{"formula": "amorphous HfO2/amorphous SiO2 heterostructure", "case": "Hf atom (bonded to 5 O at 1.93 to 2.19 Å and 1 H at 2.32 Å; bonded to the added H; 1.4 Å into the amorphous HfO2 from the interface) at an O vacancy with added H (charge +1; at the interface) in a stack", "xc": "r2SCAN ΔSCF on HSE06 geometries", "remark": "atoms' shifts narrowly missed their lab check; one small model of the interface; the frozen core made Hf's shifts 21% too large in test molecules", "core-level Hf 4f binding-energy shift (relative to the mean line inside the amorphous HfO2 without the defect) [eV]": 0.25}
{"formula": "m-hafnium oxide", "case": "W interstitial (W_i), charge +4, atom: Hf with 7 O at 2.01 to 2.34 Å and 1 W at 2.51 Å, 2.5 Å from the defect", "xc": "HSE06 ΔSCF on r2SCAN geometries", "remark": "such values missed their lab check, which had only other elements; the ground state's spin is unsure; the frozen core may make Hf's shifts 10 to 20% too large", "core-level Hf 4f binding-energy shift (relative to the perfect crystal) [eV]": -0.12}